DFT results

According to DFT (r2SCAN), YPd2In2 (P4/nmm) has a nearest neighbours (Pd–In) of 2.62 Å and a nearest neighbours (Y–Pd) of 3.13 Å.
At the DFT (r2SCAN) level, Y5NiSe4 (I4/m) shows a nearest neighbours (Y–Ni) of 2.65 Å and a nearest neighbours (Y–Se) of 2.87 Å.